Q: What does r2SCAN+rVV10 with HSE06 band edges give for an As vacancy in chalcopyrite InGaAs2 (optimal growth conditions for forming the defect) (remark: further charges may be stable)?
A: The formation energy E_f of the defect with charge +3 for a Fermi level at the top of the valence band is 2.06 eV, the formation energy E_f of the defect with charge +1 for a Fermi level at the top of the valence band is 1.47 eV, the formation energy E_f of the defect with charge -1 for a Fermi level at the top of the valence band is 3.12 eV, the formation energy E_f of the defect with charge -2 for a Fermi level at the top of the valence band is 4.32 eV and the formation energy E_f of the defect with charge -3 for a Fermi level at the top of the valence band is 5.75 eV.

Task: estimate the r2SCAN with HSE06 band edges result for a Dy-for-Mg substitution in magnesium vanadium nitride (Mg2VN3) (Cmc21) (optimal growth conditions for forming the defect) (remark: further charges may be stable).
Answer: formation energy E_f of the defect with charge +1 for a Fermi level at the top of the valence band -1.51 eV and formation energy E_f of the defect with charge 0 for a Fermi level at the top of the valence band 1.07 eV

Task: estimate the DFT-r2SCAN result for the (0 1 0) surface of intermetallic TiNbSn (Cmcm) (top layer Ti, then Sn).
Answer: out-of-plane displacement of outer titanium atoms (positive away from the slab centre) -0.17 angstrom

Q: What does DFT-HSE06 give for magnesium vanadium bromide (Mg2VBr6) (P-31m)?
A: The theoretical Eg (1L) is 4.52 eV.